DFT results

| crystal | space group | method | result |
|---|---|---|---|
| Zr3HfSe4H8 | R3m, No. 160 | PET-OMAD-S (machine-learned potential) | elastic constant C44 76.39 GPa; highest zone-centre vibration of the computed cell 1407 cm⁻¹; energy of mixing from HfSeH2 and ZrSeH2 in the R3m structure 0.004 meV/atom; Poisson's ratio (Hill average) 0.214; longitudinal speed of sound in a polycrystal 6.075 km/s; transverse speed of sound in a polycrystal 3.664 km/s |
| TiZr4N5 | I4/m, No. 87 | MACE-MPA-0 (machine-learned potential) | elastic constant C44 108.7 GPa; Poisson's ratio (Hill average) 0.282; longitudinal speed of sound in a polycrystal 7.907 km/s; transverse speed of sound in a polycrystal 4.354 km/s; elastic Debye temperature 634.9 K |
| chalcopyrite AgAlS2 | I-42d | SevenNet-l3i5+D3(BJ) (machine-learned potential) | elastic constant C44 11.98 GPa; Poisson's ratio (Hill average) 0.410; longitudinal speed of sound in a polycrystal 4.782 km/s; transverse speed of sound in a polycrystal 1.869 km/s; elastic Debye temperature 228.9 K |
| Ga2Au2HfLa | P-6m2, No. 187 | MACE-MPA-0 (machine-learned potential) | elastic constant C44 38.29 GPa; Poisson's ratio (Hill average) 0.301; longitudinal speed of sound in a polycrystal 3.671 km/s; transverse speed of sound in a polycrystal 1.959 km/s; elastic Debye temperature 235.8 K |
| AlCs2F5 | P4/mmm, No. 123 | DFT-LDA | elastic constant C44 25.68 GPa; Poisson's ratio (Hill average) 0.270; longitudinal speed of sound in a polycrystal 3.930 km/s; transverse speed of sound in a polycrystal 2.206 km/s; elastic Debye temperature 276.5 K |
| YSc4 | I4/m | PET-OMAD-S (machine-learned potential) | elastic constant C44 30.45 GPa; Poisson's ratio (Hill average) 0.278; longitudinal speed of sound in a polycrystal 4.646 km/s; transverse speed of sound in a polycrystal 2.579 km/s; elastic Debye temperature 292.9 K |
| Zn3Se2Te | I-4m2, No. 119 | Stillinger-Weber (force field) | elastic constant C44 33.68 GPa; Poisson's ratio (Hill average) 0.316; longitudinal speed of sound in a polycrystal 4.629 km/s; transverse speed of sound in a polycrystal 2.401 km/s; elastic Debye temperature 274.6 K |
| Pd6Ca8Sr | R-3, No. 148 | PET-OMat-S (machine-learned potential) | elastic constant C44 21.29 GPa; Poisson's ratio (Hill average) 0.325; longitudinal speed of sound in a polycrystal 3.717 km/s; transverse speed of sound in a polycrystal 1.893 km/s; elastic Debye temperature 209.8 K |